{"compound": "hydroxylated monoclinic ZrO2(-111) facet bearing 4.5 bridging OH groups per square nanometer", "system": "tetrakis(dimethylamido)hafnium adsorbed, slab cell with a surface area of 1.33 nm²", "method": "r²SCAN+rVV10", "remark": "includes a rearrangement of the surface", "μ_cell(after adsorption) − μ_cell(before adsorption), positive for the positive end outward [e Å]": 0.21, "ΔE_ZPE of adsorption [eV]": 0.21, "entropy change on adsorption (harmonic approximation, 250 °C, 1 bar) [J/(mol K)]": -333}
{"compound": "TiN (100), bare", "system": "hydridodimethylaluminium adsorbed, slab cell with a surface area of 1.16 nm²", "method": "r²SCAN+rVV10", "μ_cell(after adsorption) − μ_cell(before adsorption), positive for the positive end outward [e Å]": -0.16, "work function change upon adsorption [eV]": 0.22, "ΔE_ZPE of adsorption [eV]": 0.10, "entropy change on adsorption (harmonic approximation, 250 °C, 1 bar) [J/(mol K)]": -208}
{"compound": "non-crystalline Si3N4 with 4.3 surface NH2 and 4.3 surface NH per square nanometer", "system": "phenol adsorbed, slab cell with a surface area of 1.16 nm²", "method": "r²SCAN+rVV10", "remark": "one patch of a glass that a learned potential made; the slab has a lower form", "μ_cell(after adsorption) − μ_cell(before adsorption), positive for the positive end outward [e Å]": -0.24, "ΔE_ZPE of adsorption [eV]": 0.06, "entropy change on adsorption (harmonic approximation, 250 °C, 1 bar) [J/(mol K)]": -184}
{"compound": "Cu2O(100) slab with 5.6 bridge-bonded OH per nm² (native Cu oxide model)", "system": "bis(cyclopentadienyl)ruthenium adsorbed, slab cell with a surface area of 1.43 nm²", "method": "r²SCAN+rVV10", "μ_cell(after adsorption) − μ_cell(before adsorption), positive for the positive end outward [e Å]": 0.38, "ΔE_ZPE of adsorption [eV]": 0.02, "entropy change on adsorption (harmonic approximation, 250 °C, 1 bar) [J/(mol K)]": -160}
{"compound": "clean Cu(111) surface", "system": "(dimethylamino)trimethylsilane adsorbed, slab cell with a surface area of 0.88 nm²", "method": "r²SCAN+rVV10", "μ_cell(after adsorption) − μ_cell(before adsorption), positive for the positive end outward [e Å]": 0.65, "work function change upon adsorption [eV]": -1.33, "ΔE_ZPE of adsorption [eV]": 0.00, "entropy change on adsorption (harmonic approximation, 250 °C, 1 bar) [J/(mol K)]": -189}
{"compound": "clean Mo(110) surface", "system": "N,N-dimethylaniline adsorbed, slab cell with a surface area of 1.12 nm²", "method": "r²SCAN+rVV10", "μ_cell(after adsorption) − μ_cell(before adsorption), positive for the positive end outward [e Å]": 0.80, "work function change upon adsorption [eV]": -1.33, "ΔE_ZPE of adsorption [eV]": -0.08, "entropy change on adsorption (harmonic approximation, 250 °C, 1 bar) [J/(mol K)]": -231}
{"compound": "clean Ru(0001) surface", "system": "H2O adsorbed on a full inhibitor layer of hexanethiol (bound by HexSH → C6H13S* + ½ H2; 5.7 per nm²), slab cell with a surface area of 1.57 nm²", "method": "r²SCAN+rVV10", "μ_cell(after adsorption) − μ_cell(before adsorption), positive for the positive end outward [e Å]": -0.13, "work function change upon adsorption [eV]": 0.14, "ΔE_ZPE of adsorption [eV]": 0.06, "entropy change on adsorption (harmonic approximation, 250 °C, 1 bar) [J/(mol K)]": -130}
{"compound": "W(110)-(2×1)-O (0.5 ML, threefold hollow sites)", "system": "tetrakis(dimethylamido)hafnium adsorbed, slab cell with a surface area of 1.13 nm²", "method": "r²SCAN+rVV10", "remark": "the adsorbed molecule has a nearly broken bond", "μ_cell(after adsorption) − μ_cell(before adsorption), positive for the positive end outward [e Å]": 0.96, "work function change upon adsorption [eV]": -1.56, "ΔE_ZPE of adsorption [eV]": 0.18, "entropy change on adsorption (harmonic approximation, 250 °C, 1 bar) [J/(mol K)]": -310}
{"compound": "methylated amorphous SiO2 with 2.8 Si-CH3/nm² and 1.4 OH/nm² (model of SiOCH)", "system": "octylphosphonic acid adsorbed, slab cell with a surface area of 2.90 nm²", "method": "r²SCAN+rVV10", "remark": "one patch of a glass that a learned potential made; the slab may have a lower form", "μ_cell(after adsorption) − μ_cell(before adsorption), positive for the positive end outward [e Å]": -0.15, "ΔE_ZPE of adsorption [eV]": 0.08, "entropy change on adsorption (harmonic approximation, 250 °C, 1 bar) [J/(mol K)]": -246}
{"compound": "pristine Si0.5Ge0.5(100) with tilted dimers in a p(2×2) arrangement", "system": "SiHCl3 adsorbed, slab cell with a surface area of 1.22 nm²", "method": "r²SCAN+rVV10", "remark": "one random arrangement of the alloy", "μ_cell(after adsorption) − μ_cell(before adsorption), positive for the positive end outward [e Å]": 0.06, "ΔE_ZPE of adsorption [eV]": 0.01, "entropy change on adsorption (harmonic approximation, 250 °C, 1 bar) [J/(mol K)]": -151}
{"compound": "amorphous Ta2O5 with 4.7×10¹⁴ OH/cm²", "system": "bis(cyclopentadienyl)ruthenium adsorbed, slab cell with a surface area of 1.27 nm²", "method": "r²SCAN+rVV10", "remark": "one patch of a glass that a learned potential made; the slab has a lower form", "μ_cell(after adsorption) − μ_cell(before adsorption), positive for the positive end outward [e Å]": 0.15, "ΔE_ZPE of adsorption [eV]": 0.05, "entropy change on adsorption (harmonic approximation, 250 °C, 1 bar) [J/(mol K)]": -167}
{"compound": "amorphous Al2O3 with 7.2×10¹⁴ OH/cm²", "system": "trichloro(cyclopentadienyl)hafnium adsorbed, slab cell with a surface area of 1.11 nm²", "method": "r²SCAN+rVV10", "remark": "includes a surface proton's move; one patch of a glass that a learned potential made; the slab has a lower form", "μ_cell(after adsorption) − μ_cell(before adsorption), positive for the positive end outward [e Å]": 0.09, "ΔE_ZPE of adsorption [eV]": 0.07, "entropy change on adsorption (harmonic approximation, 250 °C, 1 bar) [J/(mol K)]": -212}
{"compound": "bare TiSi2 (C54) (001)", "system": "HfI4 adsorbed, slab cell with a surface area of 1.57 nm²", "method": "r²SCAN+rVV10", "remark": "the slab has a lower form", "μ_cell(after adsorption) − μ_cell(before adsorption), positive for the positive end outward [e Å]": -0.34, "work function change upon adsorption [eV]": 0.36, "ΔE_ZPE of adsorption [eV]": 0.04, "entropy change on adsorption (harmonic approximation, 250 °C, 1 bar) [J/(mol K)]": -210}
{"compound": "Cl-capped silicon (100)-(2×1) surface, one Cl on each atom of the dimers", "system": "SnCl4 adsorbed, slab cell with a surface area of 1.18 nm²", "method": "r²SCAN+rVV10", "μ_cell(after adsorption) − μ_cell(before adsorption), positive for the positive end outward [e Å]": -0.06, "ΔE_ZPE of adsorption [eV]": 0.01, "entropy change on adsorption (harmonic approximation, 250 °C, 1 bar) [J/(mol K)]": -154}
{"compound": "amorphous TiO2 with 4.1×10¹⁴ OH/cm²", "system": "bis(cyclopentadienyl)dihydridomolybdenum adsorbed, slab cell with a surface area of 1.46 nm²", "method": "r²SCAN+rVV10", "remark": "one patch of a glass that a learned potential made", "μ_cell(after adsorption) − μ_cell(before adsorption), positive for the positive end outward [e Å]": 0.53, "ΔE_ZPE of adsorption [eV]": 0.04, "entropy change on adsorption (harmonic approximation, 250 °C, 1 bar) [J/(mol K)]": -178}
{"compound": "hydroxylated monoclinic HfO2(-111), with 2.3 terminal OH and 2.3 bridging OH per nm²", "system": "tetrakis(dimethylamido)hafnium adsorbed, 1.31 nm² cell", "method": "r²SCAN+rVV10", "μ_cell(after adsorption) − μ_cell(before adsorption), positive for the positive end outward [e Å]": 0.46, "ΔE_ZPE of adsorption [eV]": 0.24, "entropy change on adsorption (harmonic approximation, 250 °C, 1 bar) [J/(mol K)]": -334}
{"compound": "amorphous WO3 with 4.1 OH per nm² (a model of tungsten's native oxide)", "system": "(dimethylamino)trimethylsilane adsorbed, 1.46 nm² cell", "method": "r²SCAN+rVV10", "remark": "one patch of a glass that a learned potential made", "μ_cell(after adsorption) − μ_cell(before adsorption), positive for the positive end outward [e Å]": 0.56, "ΔE_ZPE of adsorption [eV]": 0.12, "entropy change on adsorption (harmonic approximation, 250 °C, 1 bar) [J/(mol K)]": -219}
{"compound": "bare tetragonal W2N(001), of the β-Mo2N type", "system": "(dimethylamino)trimethylsilane adsorbed, slab cell with a surface area of 1.46 nm²", "method": "r²SCAN+rVV10", "remark": "the slab has a lower form", "μ_cell(after adsorption) − μ_cell(before adsorption), positive for the positive end outward [e Å]": 0.80, "work function change upon adsorption [eV]": -0.98, "ΔE_ZPE of adsorption [eV]": 0.03, "entropy change on adsorption (harmonic approximation, 250 °C, 1 bar) [J/(mol K)]": -226}
{"compound": "disordered RuO2 layer on Ru(0001), with 3.8 OH per nm² (a model of ruthenium's native oxide)", "system": "MoCl5 adsorbed, 1.57 nm² cell", "method": "r²SCAN+rVV10", "remark": "includes a change of the surface's moments; includes a rearrangement of the surface; one patch of a glass that a learned potential made", "μ_cell(after adsorption) − μ_cell(before adsorption), positive for the positive end outward [e Å]": -0.44, "work function change upon adsorption [eV]": 0.51, "ΔE_ZPE of adsorption [eV]": 0.01, "entropy change on adsorption (harmonic approximation, 250 °C, 1 bar) [J/(mol K)]": -201}
{"compound": "bare Ge(100), with buckled dimers (p(2×2))", "system": "SiH4 adsorbed, 1.28 nm² cell", "method": "r²SCAN+rVV10", "μ_cell(after adsorption) − μ_cell(before adsorption), positive for the positive end outward [e Å]": 0.19, "ΔE_ZPE of adsorption [eV]": 0.03, "entropy change on adsorption (harmonic approximation, 250 °C, 1 bar) [J/(mol K)]": -114}
{"compound": "w-CoO(0001) with a bridging OH density of 5.7 × 10¹⁴ cm⁻² (Co native oxide model)", "system": "bis(cyclopentadienyl)ruthenium adsorbed, slab cell with a surface area of 1.40 nm²", "method": "r²SCAN+rVV10", "μ_cell(after adsorption) − μ_cell(before adsorption), positive for the positive end outward [e Å]": 0.15, "ΔE_ZPE of adsorption [eV]": 0.01, "entropy change on adsorption (harmonic approximation, 250 °C, 1 bar) [J/(mol K)]": -159}
{"compound": "clean Pt(111) surface", "system": "butanethiol adsorbed, slab cell with a surface area of 1.07 nm²", "method": "r²SCAN+rVV10", "remark": "its electronic state is in doubt", "μ_cell(after adsorption) − μ_cell(before adsorption), positive for the positive end outward [e Å]": 0.73, "work function change upon adsorption [eV]": -1.24, "ΔE_ZPE of adsorption [eV]": 0.01, "entropy change on adsorption (harmonic approximation, 250 °C, 1 bar) [J/(mol K)]": -188}
{"compound": "AlN(0001), with NH2 on three in four of the top Al atoms and NH3 on the rest", "system": "MoCl5 adsorbed, 1.00 nm² cell", "method": "r²SCAN+rVV10", "remark": "includes a surface proton's move; the polar slab has an unscreened field", "μ_cell(after adsorption) − μ_cell(before adsorption), positive for the positive end outward [e Å]": -2.13, "ΔE_ZPE of adsorption [eV]": 0.12, "entropy change on adsorption (harmonic approximation, 250 °C, 1 bar) [J/(mol K)]": -222}